Calculated properties

According to r2SCAN ΔSCF on r2SCAN+rVV10 geometries, a surface Pt atom (bonded to 9 Pt, and to Cl of the adsorbate; level with the adsorbate-free surface's top heavy atom; one of 3 alike) beside the adsorbed product of the step SiCl4 → SiCl3* + Cl* on adsorbate-free Pt (111) facet (coverage 0.94 per nm²) (remark: its lab check passed, but had no case like this; the program warned about the relaxation's electronic state; the product may have lower forms) has a core-level Pt 4f7/2 binding energy (from the Fermi level, calibrated to one measured line) of 70.95 eV, a core-level Pt 4f7/2 binding-energy shift (relative to the substrate's own line) of -0.11 eV, an initial-state part of the Pt 4f7/2 shift (relative to the substrate's own line) of -0.23 eV and a final-state (screening) part of the Pt 4f7/2 shift (relative to the substrate's own line) of 0.12 eV.